PBE+D3(BJ) predicts that 1T-NiTe2 (space group P-3m1) (+2% biaxial strain in the (0001) plane, other dimensions held) has a mean distance to the nearest neighbour of 2.603 Å, a shortest distance from Te to its first shell of neighbours of 2.603 Å and a longest distance from Te to its first shell of neighbours of 2.603 Å.
GGA-PBEsol predicts that Ga5P3As2 (space group Cm) (at the lattice parameters of In5P3As2) has a mean distance to the nearest neighbour of 2.551 Å and a mean distance from the Ga site to its 4 nearest neighbours of 2.582 Å.
GGA-PBEsol predicts that Fe4CoNi (space group Pm) (strained +2.25% in shear between [100] and [010]) has a mean distance to the nearest neighbour of 2.410 Å, a shortest distance from Ni to its first shell of neighbours of 2.428 Å and a longest distance from Ni to its first shell of neighbours of 2.843 Å.
r²SCAN gives K3Cu3As2 (space group R-3m) (+3% biaxial (0001) strain at constant perpendicular cell length) a mean distance to the nearest neighbour of 2.788 Å, a shortest distance from K to its first shell of neighbours of 3.411 Å and a longest distance from K to its first shell of neighbours of 3.870 Å.